First-principles data

compound  space group  system  theory  result
HgZnSe2  I-42d  Se vacancy, in the growth that favours it most  r²SCAN+rVV10 with HSE06 band edges  formation energy with the Fermi level at midgap 1.46 eV
Ag2InGaO4  P-3m1  Ga vacancy  HSE06  (−1/−2) level relative to the valence band maximum 1.01 eV; (−1/−2) level's depth below the conduction band minimum 0.74 eV; (−2/−3) level relative to the valence band maximum 1.22 eV; (−2/−3) level's depth below the conduction band minimum 0.53 eV